DFT results

Task: estimate the DFT (r2SCAN) result for C on P's site next to C on P's site in zinc-blende InP (F-43m) (charge +2, Cs symmetry, atom: the other of the defect's two C, with 1 C and 1 In as neighbours).
Answer: on-site force constant (stiffest axis, with all other atoms held) 79.5 eV/Å², on-site force constant (middle axis, with all other atoms held) 2.36 eV/Å² and on-site force constant (softest axis, with all other atoms held) 1.70 eV/Å²

Q: What does DFT (r2SCAN) give for a complex of F at the O position and Sn at the Si position (FO–SnSi) in alpha-quartz SiO2 (spin magnetic moments of 1 and 0 μB in charge states 0 and -1, respectively, metastable in charge state -1) (remark: it has rearranged away from the named sites; such energies were too low in their lab check)?
A: The vertical emission energy if radiative (electron capture at charge 0) is 1.54 eV, the vertical photoionization energy (electron release from charge -1) is 4.08 eV, the vertical emission energy if radiative (hole capture at charge -1) is 2.53 eV and the vertical photoionization energy (hole release from charge 0) is 5.07 eV.